First-principles data

[PET-OMAD-S (machine-learned potential)] orthorhombic InAlPAs (#25), biaxial ε_∥ = +1%, (001) plane: energy difference ΔE with respect to the unstrained lattice = 1.312 meV/atom, mean in-plane stress (negative in compression) = 0.869 GPa
[DFT (r2SCAN)] tetragonal Al5As4Sb (#119), ε_[001] = +1%, uniaxial: energy difference ΔE with respect to the unstrained lattice = 0.567 meV/atom, applied uniaxial stress (σ > 0 for tension) = 0.768 GPa
[MACE-MPA-0 (machine-learned potential)] hexagonal RuNi2Cu (#187), ε_[1-100] = -2.25%, uniaxial: energy difference ΔE with respect to the unstrained lattice = 4.328 meV/atom, applied uniaxial stress (σ > 0 for tension) = -5.083 GPa
[Stillinger-Weber (force field)] tetragonal Hg3Zn2Te5 (#119), ε_[001] = +1.2%, uniaxial: energy difference ΔE with respect to the unstrained lattice = 0.511 meV/atom, applied uniaxial stress (σ > 0 for tension) = 0.436 GPa
[CAM-B3LYP] orthorhombic Hg2ZnSeTe2 (#44), ε_[100] = -3.6%, uniaxial: energy difference ΔE with respect to the unstrained lattice = 7.606 meV/atom, applied uniaxial stress (σ > 0 for tension) = -2.177 GPa
[LDA+SOC] zinc-blende InP, biaxial ε_∥ = +2%, (110) plane: energy difference ΔE with respect to the unstrained lattice = 8.345 meV/atom, mean in-plane stress (negative in compression) = 2.660 GPa
[DFT (r2SCAN)] rhombohedral Lu2OSeF2 (#166), ε_biax = +2% in the (11-20) plane, all other strains zero (remark: doubtful: two programs disagree under PBEsol): energy difference ΔE with respect to the unstrained lattice = 9.714 meV/atom
[DFT (r2SCAN)] BaCdOPo (P63mc), +0.75% biaxial strain in the (10-10) plane: energy difference ΔE with respect to the unstrained lattice = 0.605 meV/atom, mean in-plane stress (negative in compression) = 0.421 GPa
[PET-OMat-S (machine-learned potential)] trigonal AlB7N8 (#156), biaxial ε_∥ = +1%, (0001) plane: energy difference ΔE with respect to the unstrained lattice = 3.491 meV/atom, mean in-plane stress (negative in compression) = 8.368 GPa
[optPBE-vdW] Mg4SSe3 (Pm-3m), +1.6% uniaxial strain along [110]: energy difference ΔE with respect to the unstrained lattice = 1.685 meV/atom, applied uniaxial stress (σ > 0 for tension) = 1.689 GPa
[DFT (PBEsol)] Cd3Zn2STe4 (Cm), -3.6% biaxial strain in the (010) plane: energy difference ΔE with respect to the unstrained lattice = 19.61 meV/atom, mean in-plane stress (negative in compression) = -2.946 GPa
[PBEsol+D3(BJ)] monoclinic Ga4Te3Se (#6), +1.5% shear, axes [100] and [010]: energy difference ΔE with respect to the unstrained lattice = 0.576 meV/atom, shearing stress (τ) = 0.455 GPa
[r2SCAN+D3(BJ)] monoclinic Zr3S3Se2Te (#8), biaxial ε_∥ = +0.75%, (001) plane: energy difference ΔE with respect to the unstrained lattice = 1.215 meV/atom, mean in-plane stress (negative in compression) = 1.018 GPa
[CHGNet 0.3.0 (machine-learned potential)] geikielite (MgTiO3), ε_[1-100] = -3.6%, uniaxial: energy difference ΔE with respect to the unstrained lattice = 8.010 meV/atom, applied uniaxial stress (σ > 0 for tension) = -6.827 GPa
[MACE-MPA-0 (machine-learned potential)] isokite (CaMgPO4F), +3.38% shear, axes [100] and [010]: energy difference ΔE with respect to the unstrained lattice = 1.037 meV/atom, shearing stress (τ) = 1.405 GPa
[DFT (PBEsol)] tetragonal AlNbO4 (#109), +0.75% shear, axes [001] and [100]: energy difference ΔE with respect to the unstrained lattice = 0.198 meV/atom, shearing stress (τ) = 0.822 GPa
[PET-OMat-S (machine-learned potential)] orthorhombic SrCaIr4Ge4 (#65), ε_biax = +1.5% in the (001) plane, all other strains zero: energy difference ΔE with respect to the unstrained lattice = 6.169 meV/atom, mean in-plane stress (negative in compression) = 3.314 GPa
[WC] NaCl-type SrO, biaxial ε_∥ = -1.2%, (110) plane: energy difference ΔE with respect to the unstrained lattice = 3.140 meV/atom, mean in-plane stress (negative in compression) = -2.378 GPa
[DFT (r2SCAN)] cubic Ca6ZrSe8 (#225), ε_biax = -2.25% in the (001) plane, all other strains zero: energy difference ΔE with respect to the unstrained lattice = 11.10 meV/atom, mean in-plane stress (negative in compression) = -3.087 GPa
[optPBE-vdW] beta-CuCNS (#186), biaxial ε_∥ = +1%, (10-10) plane: energy difference ΔE with respect to the unstrained lattice = 1.107 meV/atom, mean in-plane stress (negative in compression) = 1.099 GPa
[CHGNet 0.3.0 (machine-learned potential)] tetragonal AlGe2Sb (#122), ε_biax = +1.6% in the (001) plane, all other strains zero (remark: doubtful: it relaxed to a cell whose proportions differ from the given one's by over 8%): energy difference ΔE with respect to the unstrained lattice = 4.892 meV/atom, mean in-plane stress (negative in compression) = 1.764 GPa
[PET-OMAD-S+D3(BJ) (machine-learned potential)] 4H-SnS2 (#186), +5.4% shear, axes [0001] and [1-100] (remark: doubtful: it relaxed to a cell whose proportions differ from the given one's by over 8%): energy difference ΔE with respect to the unstrained lattice = 3.115 meV/atom, shearing stress (τ) = 0.803 GPa
[DFT (r2SCAN)] rhombohedral Al4PAs3 (#160), biaxial ε_∥ = -1%, (0001) plane: energy difference ΔE with respect to the unstrained lattice = 2.571 meV/atom, mean in-plane stress (negative in compression) = -1.869 GPa
[DFT-LDA] cubic K2YO6I (#225), biaxial ε_∥ = +3%, (001) plane: energy difference ΔE with respect to the unstrained lattice = 22.51 meV/atom, mean in-plane stress (negative in compression) = 8.012 GPa